DFT results

| Crystal | Symmetry | Method | Volume per atom [Å3/atom] |
|---|---|---|---|
| HgAlInSe2Te2 | C2, monoclinic | r2SCAN | 31 |